Simulation summary

r²SCAN gives monoclinic RbK3Cl5 in C2/m, monoclinic a crystallographic density D_x of 1.92 g/cm³, an energy relative to competing phases of 31 meV atom⁻¹ and a cohesive energy of 3.07 eV per atom.